Calculated properties

Q: What does vdW-DF-cx give for K$_2$O$_8$SSe [P1]?
A: The energy of mixing from KSO4 and KSeO4 in the P-1 structure is 4.150 meV/atom.